Calculated properties

| Compound | Symmetry | Case | Functional | Remark | Result |
|---|---|---|---|---|---|
| ScGdO3 | P3m1 | - | HSE03 | - | net magnetization 1.40 μ_B/atom |
| Ti2ZnN2 | P4mm | - | RPBE | - | density of states N(E) averaged over approximately EF ± 0.2 eV 0.528 states/eV per atom |
| ordered Zn0.25Cd0.25Hg0.5S0.5Te0.5 | P3m1 | ε_biax = -2% in the (0001) plane | DFT-LDA | - | strain energy 6.917 meV/atom; ⟨σ∥⟩ (tension positive) -1.986 GPa |
| titanium nitride | - | ε_biax = +1% in the (001) plane | MEAM (force field) | - | strain energy 4.035 meV/atom; ⟨σ∥⟩ (tension positive) 6.630 GPa |
| PtGa4 | Ccce | - | PET-MAD-S 1.6 (machine-learned potential) | doubtful: it relaxed to a cell whose proportions differ from the given one's by over 8%; without LO-TO splitting | top zone-centre optical mode 242 cm^-1 |
| BiVS4 | P2/m | - | PBE+D3(BJ) | - | density of states N(E) averaged over approximately EF ± 0.2 eV 0.348 states/eV per atom; spin polarization near EF 21.64 % |
| PbZnSeTe | R3m | - | DFT (PBEsol) | - | cell volume per atom 25.3 Å³/atom |
| BiSbSeTe2 | C2/m | - | PET-MAD-S 1.6+D3(BJ) (machine-learned potential) | - | cell volume per atom 31.9 Å³/atom |